Compound  Space group  Functional  Result
Rb2KUCl6  C2/m  HSE06 hybrid DFT  largest sphere-integrated U moment magnitude 2.72 μB
Rb2NbCl5F  I4mm  HSE06 hybrid DFT  largest sphere-integrated Nb moment magnitude 0.42 μB
SrLaMnWO6  I-4  HSE06 hybrid DFT  largest sphere-integrated Mn moment magnitude 4.14 μB; largest sphere-integrated W moment magnitude 0.39 μB
CoTi2O2(PO4)2  P21/c  HSE06 hybrid DFT  largest sphere-integrated Co moment magnitude 2.64 μB
YbUO4  R-3m  HSE06 hybrid DFT  largest sphere-integrated Yb moment magnitude 0.97 μB; largest sphere-integrated U moment magnitude 0.85 μB
Ba4AsSe3  I4/mmm  HSE06 hybrid DFT  largest sphere-integrated As moment magnitude 0.59 μB
Tl2PbCuF6  P-1  HSE06 hybrid DFT  largest sphere-integrated Cu moment magnitude 0.82 μB
Rb2CuCl2F4  I4/mmm  HSE06 hybrid DFT  largest sphere-integrated Cu moment magnitude 0.78 μB